Calculated properties

HfSiO4 (I41/amd), Ag migration by the interstitial mechanism, path: the lowest for long-range travel along one line, charge 0 by hybrid DFT (HSE06) (remark: a rival form or path lies close; the supercell may bias an open shell's anisotropy; not checked against measurements) -> lowest principal value of the saddle's elastic dipole less the ground state's orientation average (positive if it expands the crystal) -3.5 eV, middle principal value of the saddle's elastic dipole less the ground state's orientation average (positive if it expands the crystal) 0.2 eV, highest principal value of the saddle's elastic dipole less the ground state's orientation average (positive if it expands the crystal) 0.2 eV
θ-Al2O3 (C2/m), Au migration by the interstitial mechanism, path: the lowest for long-range travel along one line, charge +1 by DFT (r2SCAN) (remark: a rival form or path lies close; not checked against measurements) -> lowest principal value of the saddle's elastic dipole less the ground state's orientation average (positive if it expands the crystal) -4.4 eV, middle principal value of the saddle's elastic dipole less the ground state's orientation average (positive if it expands the crystal) 1.9 eV, highest principal value of the saddle's elastic dipole less the ground state's orientation average (positive if it expands the crystal) 7.8 eV